Relaxed structures from a DFT study of these cases:
- off-center P on Zr's site in ZrSi2 (Cmcm)
- P on Si's site in ZrSi2 (Cmcm)
- an added P atom in ZrSi2 (Cmcm)

They can include metastable forms and reference structures, such as a clean host or a free molecule. Learned potentials proposed many of the starting structures, and made any amorphous part.

A periodic cell (PSi144Zr71), relaxed in r2SCAN:
216
Lattice="-11.0661 0 10.9963 -11.0661 0 -10.9963 0 -14.8708 10.9963" pbc="T T T"
Si -12.898 -0.71 -8.284
Si -9.216 -0.773 -8.24
Si -9.222 -3.713 -6.415
Zr -11.069 -1.572 -6.42
Si -11.058 -8.194 -4.586
Zr -12.909 -5.856 -4.584
Zr -9.222 -5.861 -4.585
Si -11.066 -3.721 -4.586
Si -16.597 -0.77 -4.587
Si -12.912 -0.77 -4.587
Si -9.224 -0.775 -4.586
Si -5.535 -0.75 -4.558
Si -9.222 -3.715 -2.751
Zr -14.755 -1.577 -2.753
Si -11.065 -11.155 -2.739
Si -11.062 -6.664 -2.748
Si -16.598 -3.714 -2.749
Si -12.912 -3.714 -2.749
Si -5.542 -3.72 -2.746
Zr -11.071 -1.579 -2.749
Zr -7.392 -1.592 -2.742
Zr -11.031 -13.307 -0.901
Si -9.222 -11.156 -0.913
Si -14.755 -8.196 -0.92
Si -11.062 -8.209 -0.912
Si -7.379 -8.202 -0.916
Zr -16.599 -5.861 -0.914
Zr -12.911 -5.861 -0.914
Zr -9.224 -5.865 -0.914
Zr -5.534 -5.866 -0.915
Si -14.755 -3.722 -0.917
Si -11.067 -3.724 -0.915
Si -7.383 -3.73 -0.916
Si -20.277 -0.781 -0.914
Si -16.597 -0.767 -0.916
Si -12.913 -0.767 -0.916
Si -9.232 -0.781 -0.914
Si -5.519 -0.742 -0.903
Si -1.859 -0.742 -0.903
Si -11.051 -11.159 0.925
Si -7.375 -11.149 0.917
Zr -12.921 -9.03 0.91
Zr -9.217 -9.009 0.92
Si -14.755 -6.673 0.919
Si -11.071 -6.675 0.919
Si -7.379 -6.665 0.916
Si -20.287 -3.713 0.918
Si -16.598 -3.716 0.919
Si -12.912 -3.716 0.919
Si -9.223 -3.713 0.918
Si -5.536 -3.71 0.911
Zr -18.438 -1.577 0.919
Zr -14.755 -1.575 0.918
Zr -11.072 -1.577 0.919
Zr -7.392 -1.579 0.91
Zr -3.689 -1.571 0.925
Zr -11.066 -13.305 2.743
Si -9.227 -11.16 2.745
Si -18.437 -8.213 2.747
Si -14.755 -8.219 2.748
Si -11.072 -8.213 2.747
Si -7.378 -8.2 2.748
Si -3.689 -8.196 2.747
Zr -20.284 -5.861 2.749
Zr -9.225 -5.861 2.749
Zr -5.535 -5.857 2.746
Zr -1.843 -5.857 2.746
Si -7.38 -3.719 2.747
Si -3.689 -3.715 2.738
Si -5.545 -0.71 2.713
Zr -14.755 -13.29 2.761
Zr -7.373 -13.298 2.753
Si -16.603 -11.158 2.76
Si -12.907 -11.158 2.76
Zr -16.597 -5.862 2.751
Zr -12.912 -5.862 2.751
Si -18.44 -3.723 2.752
Si -14.755 -3.722 2.755
Si -11.069 -3.723 2.752
Si -16.596 -0.769 2.753
Si -12.913 -0.769 2.753
Si -9.228 -0.773 2.757
Si -12.905 -14.105 4.581
Si -9.217 -14.097 4.586
Si -11.064 -11.152 4.583
Si -14.755 -11.144 4.585
Si -7.393 -11.15 4.569
Zr -16.601 -9.01 4.587
Zr -12.908 -9.01 4.587
Zr -9.223 -9.011 4.581
Zr -5.535 -9.002 4.576
Si -18.442 -6.672 4.58
Si -14.755 -6.674 4.58
Si -11.067 -6.672 4.58
Si -7.378 -6.66 4.579
Si -3.689 -6.652 4.575
Si -16.597 -3.714 4.586
Si -12.912 -3.714 4.586
Si -9.222 -3.713 4.581
Si -5.53 -3.707 4.575
Si -1.847 -3.707 4.575
Zr -18.439 -1.574 4.587
Zr -14.755 -1.569 4.595
Zr -11.07 -1.574 4.587
Zr -7.374 -1.572 4.576
Zr -3.689 -1.563 4.564
Zr -18.446 -13.299 6.418
Zr -14.755 -13.296 6.412
Zr -11.064 -13.299 6.418
Zr -7.361 -13.299 6.434
Zr -3.689 -13.266 6.42
Si -16.601 -11.158 6.419
Si -12.908 -11.158 6.419
Si -9.222 -11.16 6.417
Si -5.575 -11.14 6.378
Si -18.444 -8.203 6.416
Si -14.755 -8.203 6.417
Si -11.066 -8.203 6.416
Si -7.385 -8.194 6.41
Si -3.689 -8.177 6.41
Zr -16.6 -5.866 6.413
Zr -12.909 -5.866 6.413
Zr -9.222 -5.861 6.412
Zr -5.534 -5.856 6.413
Si -18.442 -3.724 6.416
Si -14.755 -3.728 6.424
Si -11.067 -3.724 6.416
Si -7.378 -3.721 6.41
Si -3.689 -3.717 6.405
Si -12.909 -0.75 6.439
Si -9.219 -0.775 6.411
Si -3.689 -10.938 7.995
Si -16.598 -14.106 8.246
Si -12.911 -14.106 8.246
Si -9.222 -14.118 8.248
Si -18.442 -11.149 8.249
Si -14.755 -11.149 8.247
Si -11.067 -11.149 8.249
Zr -20.285 -9.009 8.246
Zr -16.599 -9.01 8.249
Zr -12.91 -9.01 8.249
Zr -9.224 -9.009 8.246
Zr -5.553 -8.989 8.243
Zr -1.825 -8.989 8.243
Si -18.445 -6.667 8.247
Si -14.755 -6.665 8.247
Si -11.064 -6.667 8.247
Si -7.381 -6.664 8.248
Si -3.689 -6.651 8.249
Si -9.221 -3.715 8.246
Zr -14.755 -1.605 8.236
Zr -7.372 -1.579 8.247
Si -5.466 -14.101 8.313
Si -7.378 -11.155 8.258
Si -12.901 -3.72 8.251
Zr -11.051 -1.592 8.255
P -3.689 -12.725 9.312
Zr -18.445 -13.297 10.081
Zr -14.755 -13.297 10.079
Zr -11.065 -13.297 10.081
Zr -7.412 -13.307 10.095
Si -16.599 -11.157 10.081
Si -12.911 -11.157 10.081
Si -9.221 -11.156 10.083
Si -5.554 -11.197 10.087
Si -1.824 -11.197 10.087
Si -14.755 -8.2 10.08
Si -11.065 -8.202 10.08
Si -7.381 -8.209 10.084
Zr -12.909 -5.866 10.081
Zr -9.22 -5.865 10.082
Si -14.755 -3.727 10.084
Si -11.061 -3.73 10.081
Si -7.376 -3.724 10.081
Si -5.436 -14.022 11.842
Si -1.942 -14.022 11.842
Si -20.281 -14.119 11.918
Si -16.597 -14.105 11.915
Si -12.913 -14.105 11.915
Si -9.228 -14.119 11.918
Si -7.392 -11.159 11.921
Si -3.689 -11.19 11.933
Si -14.755 -11.148 11.91
Si -11.068 -11.149 11.913
Zr -16.599 -9.008 11.912
Zr -12.91 -9.008 11.912
Zr -9.227 -9.009 11.917
Zr -5.522 -9.03 11.907
Si -14.755 -6.662 11.912
Si -11.064 -6.665 11.913
Si -7.373 -6.675 11.915
Si -12.907 -3.71 11.908
Zr -11.052 -1.579 11.906
Zr -11.07 -13.298 13.75
Zr -7.377 -13.305 13.739
Si -16.599 -11.155 13.739
Si -12.91 -11.155 13.739
Si -9.216 -11.16 13.741
Si -11.065 -8.2 13.745
Si -11.063 -3.719 13.743
Zr -14.755 -13.294 13.752
Si -14.755 -11.134 15.546
Si -16.601 -14.11 15.586
Si -12.909 -14.11 15.586
Si -9.226 -14.097 15.582
Si -5.538 -14.105 15.577
Si -7.38 -11.152 15.579
Si -11.051 -11.15 15.566
Zr -12.908 -9.002 15.572
Zr -9.221 -9.011 15.577
Si -11.065 -6.66 15.575
Zr -11.083 -13.299 17.431
Si -9.221 -11.16 17.414
Si -12.869 -11.14 17.375
Si -9.222 -14.118 19.244
Si -12.977 -14.101 19.309
